Computed values

| Compound | Space group | Case | Functional | Remark | m_e* [m0] | observed |
|---|---|---|---|---|---|---|
| rhombohedral BiFeO3 | R3c | +3.6% shear strain between [1-100] and [11-20] | r2SCAN+rVV10 | - | 4.09 | - |
| C5 Fe1 S5 | C2/c, no. 15 | - | r2SCAN | - | 3.14 | - |
| F6 Li1 Rb1 Si1 | P312, no. 149 | - | HSE06 | - | 0.64 | - |
| orthorhombic barium titanate | - | +5.4% shear strain between [001] and [010] | r2SCAN | doubtful | 0.68 | BaTiO3 (P4mm): electron mass 6.5 m_e (n-type) |